The (110) surface of Nb2W2Mo (space group Fmm2) (9.1 Å film) was studied in AM05, where its WF equals 3.58 eV.

Within HSE06, neutral $\mathrm{Hf_{Sc}}$ (site 2 of 4) in HfSc$_{6}$MgO$_{12}$ (space group No. 5) (40-atom cell) is found to have a calculated widest band gap in the vicinity of the Fermi level of 3.944 eV, a calculated HOMO-LUMO energy gap ΔE$_{HL}$ of 1.164 eV, a total magnetic moment per cell of 1 μB and a largest local magnetic moment (spin contribution) of 0.201 μB.

The (110) surface of Hf5VRu4 (space group P4/mmm) (4.5 Å film) was studied in HSE06 (remark: not the ground state; doubtful), where its N(E) within ~0.2 eV of E$_{F}$ equals 0.548 states/eV per atom.

PdMnNb$_{2}$(110) surface (space group No. 123) (8.1 Å film) was studied in LDA, where its WF equals 4.52 eV.

InLaSr(11$\bar{2}$0) surface (space group No. 194) (11.2 Å film) was studied in r2SCAN, where its WF equals 3.16 eV.

Ni$_{4}$PtFeMn$_{4}$(110) surface (space group No. 83) (18.8 Å film) was studied in r2SCAN, where its N(E) within ~0.2 eV of E$_{F}$ equals 0.390 states/eV per atom, its spin polarization ratio near the Fermi energy equals -27.49 % and its largest local magnetic moment (spin contribution) equals 4.203 μB.

ZnMgTe$_{2}$(110) surface (space group No. 122) (6.7 Å film) was studied in HSE06, where its mean distance to the closest neighbouring atom equals 2.641 Å, its height difference between the highest and lowest nuclei in the film equals 4.898 Å and its shortest interatomic distance equals 2.582 Å.

$\mathrm{Rh_{Cu}}$ in chalcopyrite GaCuS$_{2}$ (1 in 8) was studied in PBEsol (remark: doubtful), where its substitution energy E$_{sub}$ equals 1.74 eV.

Within r2SCAN, RhRb$_{2}$F$_{6}$(11$\bar{2}$0) surface (space group No. 164) (11.8 Å film) is found to have an electron affinity (EA) of 6.12 eV.

Within r2SCAN, NiMg$_{5}$ (space group No. 123) is found to have a calculated E$_{g}$ of 0.00 eV.

Within RS-DDH, Mg2CdZn5O8 (space group R3m) is found to have a calculated widest band gap in the vicinity of the Fermi level of 2.376 eV and a calculated HOMO-LUMO energy gap ΔE$_{HL}$ of 2.376 eV.

Within EAM (force field), CuPd$_{6}$Fe$_{2}$ (space group No. 69) is found to have an isotropic shear modulus μ (Hill approximation) of 52.06 GPa, a Hill Young's modulus E$_{H}$ of 142.3 GPa, a polycrystalline Poisson's ratio ν (Hill average) of 0.367, a speed of sound (longitudinal, polycrystalline) of 4.772 km s⁻¹, a transverse wave speed c$_{T}$ in a polycrystalline solid of 2.189 km s⁻¹ and a θ$_{D}$^el of 306.0 K.